Computed values

At the r2SCAN+rVV10 level, C26H38N6S2 (space group P-1) shows an E_form of -0.09 eV/atom.

According to r2SCAN+rVV10, KCaNpBr6 (space group P-31c) has a Ca–Br nearest-neighbor distance of 2.88 angstrom, a Np–Br nearest-neighbor distance of 2.90 angstrom and a K–Br nearest-neighbor distance of 3.24 angstrom.

At the r²SCAN level, Ba5Ir2 (space group C2/c) shows a Ba–Ir nearest-neighbor distance of 3.01 angstrom.

At the r²SCAN level, NbNiRu2 (space group P4/mmm) shows an avg. Bader vol. (Nb) of 11.9 Å^3, an avg. Bader vol. (Ni) of 11.8 Å^3 and an avg. Bader vol. (Ru) of 15.5 Å^3.

According to r²SCAN, Y3MgAl2 (space group P-3m1) has an avg. Bader vol. (Y) of 19.1 Å^3, an avg. Bader vol. (Mg) of 15.1 Å^3 and an avg. Bader vol. (Al) of 37.2 Å^3.

At the r2SCAN+SOC level, Cs3KTe4 (space group Immm) shows a spin-orbit-induced spin splitting in the valence band of 0.00 meV, a valence-band spin-splitting constant of 0.00 eV Å, a spin splitting of the conduction band of 0.00 meV and a linear spin-splitting coefficient of the conduction band of 0.00 eV Å.

At the r2SCAN+SOC level, C13H14N6O3 (space group P-1) shows a spin-orbit-induced spin splitting in the valence band of 0.00 meV, a valence-band spin-splitting constant of 0.00 eV Å, a spin splitting of the conduction band of 0.00 meV and a linear spin-splitting coefficient of the conduction band of 0.00 eV Å.

At the r²SCAN level, Ba3LaZn4 (space group P4/mmm) shows a magnetic polarization J of 0.012 T and a spin polarization at the Fermi level of -2 %.

According to r²SCAN, Sc5Mg2NiPd2 (space group P4/mbm) has an interband ε_2 at 0.5 eV of 88, an interband ε_2 at 0.75 eV of 50, an interband ε_2 at 1 eV of 33, an interband ε_2 at 1.25 eV of 23, an interband ε_2 at 1.5 eV of 21 and an interband ε_2 at 2 eV of 17.

According to r²SCAN, Rb(O2)2 (space group Cmce) has a DOS at E_F of 0.39 per eV per atom.

According to r2SCAN+rVV10, Rb3KAg2As2 (space group Pm) has a number of 4s electrons per arsenic atom in filled states of 1.8, an occupied As 4s band center relative to the valence band maximum of -9.45 eV, a number of 4p electrons per arsenic atom in filled states of 4.6 and an occupied As 4p band center relative to the valence band maximum of -0.96 eV.

At the r²SCAN level, the 119Sn Mössbauer effect in Ba2Pd5Sn3 (space group Ibam) shows a mean IS (vs. CaSnO3 or SnO2) of 1.90 mm/s.

At the r2SCAN+U shifted to the HSE06 gap level, Li5Fe2(CO3)2(PO4)2 (space group P1) shows a principal refractive index at 589 nm approximately along b* of 1.66, a principal refractive index at 589 nm (15° from a) of 1.73 and a principal refractive index at 589 nm (axis inclined 10° to c) of 1.79.

According to r²SCAN, Au2In (space group Cmc2_1) has a width of the hyperbolic frequency range of 0.00 eV and a mean ε2 over 800–2500 nm (interband only, no Drude term) of 51.

At the r²SCAN level, YNb2Ga2 (space group I4/mmm) shows a d_NN(Ga–Ga) of 2.45 angstrom, a Nb–Ga nearest-neighbor distance of 2.74 angstrom and an Y–Ga nearest-neighbor distance of 3.06 angstrom.

According to r²SCAN, MgAg12In6 (space group R-3) has a magnitude of e²qQ/h at the In site of 156 MHz and a highest In NQR frequency of 25.7 MHz.